Simulation summary

Task: estimate the r2SCAN meta-GGA result for Pd3Co2 [R-3m, #166] (remark: metallic, and in good metals electrons carry most of the heat).
Answer: K/μ 2.56, longitudinal elastic wave velocity (v_l) 4.98 km/s, transverse speed of sound 2.52 km/s, mean sound velocity v_m 2.83 km/s, Debye temperature T_D 354 K and glass limit of κ_lat 0.98 W/(m·K)

Q: What does HSE06 hybrid DFT give for WMnLi4O6 [C2, #5]?
A: The max abs(m) in Mn atomic spheres is 4.17 Bohr magnetons.

Task: estimate the r2SCAN meta-GGA result for Y4RhBi [P21/m].
Answer: magnetic moment 0.06 μ_B/atom

Task: estimate the r²SCAN+rVV10 result for Bi2PdSr4Sb2 [C2/m, #12].
Answer: strontium electric field gradient (V_zz) 4.76 ×10²¹ V/m², asymmetry parameter η of the Sr EFG tensor 0.72, magnitude of e²qQ/h at the Sr site 35.1 MHz, Sr NQR frequency ν_NQR (highest line) 5.60 MHz, palladium electric field gradient (V_zz) -20.6 ×10²¹ V/m² and asymmetry parameter η of the Pd EFG tensor 0.29